With PET-MAD-S 1.6 (machine-learned potential), we obtain for Rh₂SrAs₂ [P3₂21] an elastic stiffness constant C44 of 41.76 GPa, a νH of 0.354, an isotropic aggregate VP of 4.469 km s⁻¹, a polycrystalline transverse sound velocity of 2.125 km s⁻¹ and a Debye temperature from elastic constants of 259.4 K.

With PET-OMat-S (machine-learned potential), we obtain for Zn₂Ag₄La [I4/mmm] an elastic stiffness constant C44 of 16.66 GPa, a νH of 0.376, an isotropic aggregate VP of 3.563 km s⁻¹, a polycrystalline transverse sound velocity of 1.586 km s⁻¹ and a Debye temperature from elastic constants of 197.7 K.

With Stillinger-Weber (force field), we obtain for Cd7HgTe8 [P3m1] an elastic stiffness constant C44 of 17.42 GPa, a νH of 0.304, an isotropic aggregate VP of 3.332 km s⁻¹, a polycrystalline transverse sound velocity of 1.768 km s⁻¹ and a Debye temperature from elastic constants of 181.7 K.

Calculations on ordered LiMg₀.₅Hg₀.₅N [R3m] with BEEF-vdW yield an elastic stiffness constant C44 of 62.95 GPa, a νH of 0.253, an isotropic aggregate VP of 4.941 km s⁻¹, a polycrystalline transverse sound velocity of 2.841 km s⁻¹ and a Debye temperature from elastic constants of 407.6 K.